Calculated properties

With HSE06, we obtain for the (Cr_i–Al_Si) defect complex in diamond cubic silicon (Fd-3m, cubic) (charge 0, spin 5/2, about C3v symmetry, nucleus: Si with 4 Si at 2.35 to 2.36 Å, 4.56 Å from the atom with the most spin, mean of 3 alike) (remark: the isotropic part lacks core polarization) an isotropic ²⁹Si hyperfine coupling a of -2.90 MHz and an axial ²⁹Si hyperfine coupling b (A∥ = a + 2b) of -0.20 MHz.